Calculated properties

o-HfO2 in Pca2_1, #29, V_O–Si_Hf complex, charge -1, spin 1/2, on the O site with 3 Hf at a mean 2.10 Å, about C1 symmetry, nucleus: Hf with 7 O at 2.07 to 2.26 Å, 3.15 Å from the atom with the most spin | PBEsol on HSE06 geometries (remark: the electron may be partly the host's own; the isotropic part lacks core polarization) | isotropic component of the ¹⁷⁷Hf hyperfine tensor: 1.93 MHz | ¹⁷⁷Hf anisotropic hyperfine parameter b (A∥ = a + 2b): 2.60 MHz